* intermetallic ZrPtIn5 (P4/mmm), neutral native In interstitial, 28-atom supercell, elemental reference states: HSE06 (remark: doubtful: it includes the strain energy of another functional's geometry) formation energy E_f 2.4 eV
* intermetallic ZrNi4Cu (F-43m), neutral Cu vacancy, 24-atom supercell, elemental reference states: r2SCAN formation energy E_f 1.7 eV
* LiH3Se2O6 (Pc), neutral O vacancy (site 4 of 6), 48-atom supercell, elemental reference states: r2SCAN formation energy E_f 2.9 eV
* intermetallic Pd3Bi (Pmma), neutral Pd vacancy (site 3 of 4), bismuth-rich, 32 atoms/cell: MACE-MPA-0 (machine-learned potential) formation energy E_f 0.2 eV
* La2PdAs (Cmcm), neutral Pd vacancy, 32-atom cell, from the pure elements: SOGGA (remark: doubtful: it includes the strain energy of another functional's geometry) formation energy E_f 1.6 eV
* intermetallic Ta2Mo5 (R-3m), neutral Mo vacancy (next to 10 Mo and 4 Ta), tantalum-rich, 28 atoms/cell: SevenNet-0 (machine-learned potential) formation energy E_f 1.9 eV
* Cd4Hg2S5Te (C222), neutral S vacancy (site 1 of 3), 24-atom cell, from the pure elements: PBEsol formation energy E_f 1.8 eV
* titanium aluminum carbide (Ti2AlC) (R-3m), neutral Ti vacancy, 28-atom supercell, elemental reference states: PET-OMAD-S (machine-learned potential) formation energy E_f 5.0 eV